| Compound | Symmetry | System | Method | Remark | Formation energy per atom [eV per atom] | measured |
|---|---|---|---|---|---|---|
| delta-TaN | Fm-3m | - | SCAN | doubtful: it includes the strain energy of another functional's geometry | -0.9 | TaN (phase not stated): formation enthalpy -251 kJ/mol (single crystal, 298 K) |
| RuCoPdSi6 | Imm2 | - | r²SCAN | doubtful: it includes the strain energy of another functional's geometry | -0.3 | - |
| NbTaSi2 | P4/mmm | - | PET-OMat-S (machine-learned potential) | - | -0.1 | - |
| GeSi7 | Cm | starting from the monoclinic Cm structure | PBE | doubtful: it includes the strain energy of another functional's geometry | 0.0 | - |